r2SCAN gives a zirconium-on-tantalum substitution in TaC (space group P63/mmc) (1 of 18 replaced) an electronic DOS in a window of about ±0.4 eV centered on the Fermi energy of 0.339 states/eV per atom.
r2SCAN+SOC predicts that a neutral zinc-on-aluminum antisite in Ag3Zn3Al (space group P63/m) (28-atom simulation cell) (remark: doubtful) has an electronic DOS in a window of about ±0.4 eV centered on the Fermi energy of 0.224 states/eV per atom.
r2SCAN+SOC predicts that a scandium-on-hafnium substitution in Be2Hf (space group P6/mmm) (1 of 12 replaced) has an electronic DOS in a window of about ±0.4 eV centered on the Fermi energy of 0.524 states/eV per atom.
PBEsol gives PtBi2Se (space group R-3m) an electronic DOS in a window of about ±0.4 eV centered on the Fermi energy of 0.469 states/eV per atom.